Simulation summary

| Crystal | Space group | Case | Theory | Remark | Result |
|---|---|---|---|---|---|
| In2Au3Pd | C2/m | - | r²SCAN | doubtful: the k-mesh, or the interpolation on it, may be too coarse | lattice parameter a 13.14 Å; lattice parameter b 3.848 Å; c-axis length 9.632 Å |
| AgPtMo5Nb | Pmm2 | gold on the silver site (Au_Ag), 1 in 4 | r²SCAN | - | lattice parameter a 5.024 Å; lattice parameter b 5.034 Å; c-axis length 5.041 Å; ⟨d⟩ from the doped site to its 12 NNs 2.828 Å; change in average atomic volume 0.076 % |